a-InGaZnO4 at a low density of 5.53 g/cm³, interstitial H (charge 0; as H on metal; nearest metals Zn at 1.7 Å, Zn at 1.8 Å, Ga at 2.6 Å, Ga at 3.3 Å and Zn at 3.3 Å); HSE06 (remark: not checked against measurements; a learned potential made the glass); energy relative to the mean of the two neighbouring charge states (positive if this form is never stable, counting only the hydride at -1) 2.25 eV